DFT results

| crystal | symmetry | case | method | remark | work function [eV] | measured |
|---|---|---|---|---|---|---|
| GeIn2Te4 | - | neutral Te-on-In antisite in a sheet, 28-atom cell | PBEsol | doubtful | 4.8 | - |
| CoNiCu | P3m1 | (11-20) surface, 4.9 Å film | PBEsol | - | 4.5 | - |
| HfTaSi | Fmmm | (110) surface, 4.5 Å film | PBE | - | 4.0 | - |
| Os2LuSi2 (100) surface | #139 | film thickness 8.2 Å | r²SCAN | - | 4.7 | - |
| PdPtSi2 (010) surface | #26 | film thickness 18.0 Å | optB86b-vdW | - | 4.9 | - |
| Sn2GeTe6 | - | 2D form | PBEsol | - | 5.0 | - |
| NbTiC2 (11-20) surface | #166 | film thickness 7.7 Å | PBEsol | - | 3.9 | - |
| CoAuSi2 | Pmn21 | (100) surface, 3.5 Å film | PBEsol | - | 4.9 | - |
| FeZrRbAs2 (100) surface | #119 | film thickness 6.3 Å | PBEsol | - | 3.6 | - |
| NbTa2N3 | - | (10-10) thin film, thickness t ≈ 9 Å (ordered-cell indices), P substitution at the outermost N sites | LDA | - | 5.1 | - |
| Zr2AlN | P63/mmc | (10-10) surface, 5.6 Å film | PBEsol | - | 4.1 | - |
| HfZrMo2C4 | C2/m | (010) surface, 7.9 Å film | PBE | - | 3.7 | - |
| Fe (111) surface | #225 | film thickness 11.8 Å | r²SCAN | doubtful | 5.2 | Fe (Im-3m): work function 4.3 eV (single crystal, (111) face) |
| ordered NiSi0.5Ge0.5 (010) surface | #26 | film thickness 17.0 Å | PBEsol | - | 4.4 | - |
| PdTa2S4Se2 | - | As substituting for Se (10-fold site) in a sheet, 25% As | PBEsol | doubtful | 5.1 | - |
| theta-Al2Cu | I4/mcm | (101) surface, 5.7 Å film | PBE | - | 4.4 | - |
| Ga2NbScSb2 (010) surface | #38 | film thickness 3.9 Å | PBE | - | 4.3 | - |
| Ti2Hf (100) surface | #12 | film thickness 7.3 Å | r²SCAN | - | 4.6 | - |
| HfS2 | - | neutral point defect V_S in a sheet, 36-atom simulation cell | PBE | - | 4.9 | - |
| Al2Ni3Be | - | (010) thin film, approximately 12 Å thick, {110} in cubic notation, with gallium replacing the outermost aluminum | PBE | - | 4.6 | - |
| Ti2Ga | P63/mmc | (10-10) surface, 11.6 Å film | PBEsol | - | 3.9 | - |
| Cs4NF (010) surface | #12 | film thickness 6.8 Å | PBE | - | 2.0 | - |
| α-AlLiO2 (10-10) surface | #166 | film thickness 8.2 Å | PW91 | - | 6.1 | - |
| V2Nb2CN3 (010) surface | #8 | film thickness 4.6 Å | r²SCAN | - | 3.9 | - |